1. WSe2(0001) (P6_3/mmc) with a LaBi(100) (Fm-3m) overlayer: r²SCAN+rVV10 (remark: this method failed a lab check: work of separation) work per unit area to separate the interface into two free surfaces 0.42 J m⁻²
2. RhBi on 3C-SiC(001): r²SCAN with HSE06 band edges (remark: this method failed its lab check) n-type Schottky barrier height 0.39 eV, p-type Schottky barrier height 1.83 eV
3. InP(110) (F-43m) with a Zr(10-11) (P6_3/mmc) overlayer: r²SCAN+rVV10 (remark: this method failed a lab check: work of separation) work per unit area to separate the interface into two free surfaces 3.08 J m⁻²
4. Y3GaO6(110) (Cmc2_1) with a BaWO4(101) (I4_1/a) overlayer: r²SCAN+rVV10 work per unit area to separate the interface into two free surfaces 1.13 J m⁻², d_min (film–substrate) 2.27 Å, interface dipole -0.68 eV
5. CdAs2(100) (I4_122) with a RaF2(111) (Fm-3m) overlayer: r²SCAN+rVV10 work per unit area to separate the interface into two free surfaces 0.25 J m⁻², d_min (film–substrate) 2.16 Å, interface dipole 0.60 eV
6. Ta(110) (Im-3m) with a V3S(110) (I-42m) overlayer: r²SCAN+rVV10 work per unit area to separate the interface into two free surfaces 4.00 J m⁻², d_min (film–substrate) 2.50 Å, CPD -1.40 eV
7. Zr3In on an a-HfO2 substrate: r²SCAN with HSE06 band edges (remark: a learned potential made the glass; doubtful) p-type Schottky barrier height 4.381 eV
8. TiS2/single-layer phosphorene: r²SCAN+rVV10 unrelaxed interfacial cleavage energy 0.323 J m⁻², height of the monolayer above the substrate surface 3.254 Å, contact work function 5.886 eV, vacuum level shift on adding the 2D layer -0.649 eV
9. AlGaAs2 covered by a-Zr0.9Al0.1O1.95: r²SCAN with hybrid band edges (remark: a learned potential made the glass; this method failed its lab check) conduction band offset (insulator relative to the semiconductor) 0.97 eV, valence band offset (barrier for holes) 2.939 eV
10. TaMoN contact on Si(100): r²SCAN with HSE06 band edges (remark: this method failed its lab check) n-type Schottky barrier height 0.50 eV, p-type Schottky barrier height 0.62 eV
11. Bi2MgO6(100) (P4_2/mnm) with a Ti5Si4(001) (P4_12_12) overlayer: r²SCAN+rVV10 d_min (film–substrate) 1.68 Å, interface dipole -3.12 eV
12. amorphous SiO2/largely crystalline HfO2 with an oxide layer of 75% Ta and 25% B: r²SCAN (remark: a learned potential made the glass) Vt shift -0.189 V, Δt (thickness added to the stack) 3.079 Å, E_form per cation w.r.t. crystalline oxide 0.179 eV
13. I-42d CuGaTe2(110) on Cmc21 BaZnF4(010): r²SCAN+rVV10 work per unit area to separate the interface into two free surfaces 0.44 J m⁻², d_min (film–substrate) 2.07 Å, interface dipole 0.90 eV
14. crystalline PtRe on an a-ZrO2 substrate: r²SCAN with HSE06 band edges (remark: a learned potential made the glass; doubtful) p-type Schottky barrier height 3.248 eV
15. Pb contact on 3C-SiC(100): r²SCAN interface energy 1.90 J m⁻²
16. ZrCr2 on N-terminated diamond(111): r²SCAN with HSE06 band edges (remark: this method failed its lab check) n-type Schottky barrier height 3.54 eV, p-type Schottky barrier height 1.76 eV